Computed values

Formula & Space group & System & Theory & Result \\
\hline
TaPt4Se7Te3 & P3m1 & P substituting for Se (site 5 of 7), 1 in 21 & r2SCAN+D3(BJ) & electronic density of states near the Fermi level (within about 0.4 eV) 0.333 states/eV per atom \\
Fe2AgS3 & P21/c & - & hybrid DFT (HSE06) & electronic density of states near the Fermi level (within about 0.4 eV) 0.272 states/eV per atom; spin polarization near E$_{F}$ 75.16 %; max. atomic spin moment m$_{s}$ 2.901 μB \\
Al$_{2}$CuMo$_{5}$ & P$\bar{4}$m2 & neutral Al-on-Mo antisite (next to 4 Al, 2 Cu and 8 Mo), cell size N$_{atoms}$ = 32 & DFT (PBEsol) & electronic density of states near the Fermi level (within about 0.4 eV) 0.608 states/eV per atom \\
Ga$_{4}$Ir$_{2}$Sr$_{3}$ & C2/m & - & DFT (PBEsol) & electronic density of states near the Fermi level (within about 0.4 eV) 0.592 states/eV per atom \\